r2SCAN meta-GGA gives Ti₂AlC (space group P6₃/mmc) (MAX phase, tensile loading along [0001] under uniaxial-stress conditions) a length of the most stretched Ti–Al bond at 0% tensile strain of 2.885 Å, a length of the most stretched Ti–Al bond at 1% tensile strain of 2.906 Å, a length of the most stretched Ti–Al bond at 2.5% tensile strain of 2.939 Å, a length of the most stretched Ti–Al bond at 5% tensile strain of 2.995 Å, a length of the most stretched Ti–Al bond at 7.5% tensile strain of 3.053 Å and a length of the most stretched Ti–Al bond at 10% tensile strain of 3.110 Å.